At the r2SCAN molecular dynamics level, one impact of a neutral 25 eV Ar atom on Cl/Si(100)-(2×1) (two Cl per dimer, one on each atom) (incident along the normal, aimed at a point 0.1 Å from the highest Si atom, on a line that passes 0.75 Å from Cl 1.9 Å above the top and 0.10 Å from Si at the top, slab at 0 K, depths below the host's highest atom, negative above it) (remark: one trajectory, not a mean) shows a distance of the incident particle from the nearest target atom 41.7 fs into the simulation of 2.45 angstrom, a distance of the incident particle from the nearest target atom 59.5 fs into the simulation of 2.30 angstrom, a distance of the incident particle from the nearest target atom 137.3 fs into the simulation of 2.88 angstrom, a distance of the incident particle from the nearest target atom 179.3 fs into the simulation of 3.01 angstrom, a distance of the incident particle from the nearest target atom 221.3 fs into the simulation of 3.19 angstrom and a distance of the incident particle from the nearest target atom 305.3 fs into the simulation of 3.96 angstrom. According to r2SCAN molecular dynamics, one impact of a neutral 25 eV H atom on fluorinated monoclinic HfO2(-111) surface with 18.3 F atoms per nm² (incident along the normal, aimed at a point 0.1 Å from the highest Hf atom, on a line that passes 0.54 Å from F 1.8 Å above the top and 0.10 Å from Hf at the top, slab at 0 K, depths below the host's highest atom, negative above it) (remark: one trajectory, not a mean) has a distance of the incident particle from the nearest target atom 5.9 fs into the simulation of 1.35 angstrom, a distance of the incident particle from the nearest target atom 6.9 fs into the simulation of 1.08 angstrom, a distance of the incident particle from the nearest target atom 7.9 fs into the simulation of 0.61 angstrom, a distance of the incident particle from the nearest target atom 9 fs into the simulation of 1.03 angstrom, a distance of the incident particle from the nearest target atom 11.9 fs into the simulation of 2.23 angstrom and a distance of the incident particle from the nearest target atom 13.9 fs into the simulation of 2.55 angstrom. At the r2SCAN molecular dynamics level, one impact of a neutral 8 eV He atom on pristine W(100) (incident along the normal, on a line that passes 0.81 Å from W at the top and 1.67 Å from W 1.5 Å below the top, slab at 0 K, depths below the host's highest atom, negative above it) (remark: one trajectory, not a mean) shows a distance of the incident particle from the nearest target atom 19.3 fs into the simulation of 1.89 angstrom, a distance of the incident particle from the nearest target atom 23.1 fs into the simulation of 2.26 angstrom, a distance of the incident particle from the nearest target atom 30.5 fs into the simulation of 2.01 angstrom, a distance of the incident particle from the nearest target atom 37.5 fs into the simulation of 2.35 angstrom, a distance of the incident particle from the nearest target atom 44.3 fs into the simulation of 3.25 angstrom and a distance of the incident particle from the nearest target atom 51.1 fs into the simulation of 3.78 angstrom. At the r2SCAN molecular dynamics level, one impact of a neutral 4 eV Xe atom on pristine Pt(111) (incident at 45° from the normal, on a line that passes 1.84 Å from Pt at the top and 1.91 Å from Pt at the top, slab at 0 K, depths below the host's highest atom, negative above it) (remark: one trajectory, not a mean) shows a distance of the incident particle from the nearest target atom 1.3 fs into the simulation of 4.47 angstrom, a distance of the incident particle from the nearest target atom 27.2 fs into the simulation of 4.03 angstrom, a distance of the incident particle from the nearest target atom 53.7 fs into the simulation of 3.64 angstrom, a distance of the incident particle from the nearest target atom 80.2 fs into the simulation of 3.18 angstrom, a distance of the incident particle from the nearest target atom 107.4 fs into the simulation of 2.69 angstrom and a distance of the incident particle from the nearest target atom 136.7 fs into the simulation of 2.38 angstrom.